Be2PH (space group #11); r2SCAN+rVV10; magnetic moment 0.00 Bohr magnetons per atom
CsHgSb (space group #139); r2SCAN+rVV10; magnetic moment 0.00 Bohr magnetons per atom
Ca2SnGeTe4 (space group #74); r2SCAN+rVV10; magnetic moment 0.00 Bohr magnetons per atom
PrBiO3 (space group #161); DFT-r2SCAN (remark: 4f moments left out); magnetic moment 0.00 Bohr magnetons per atom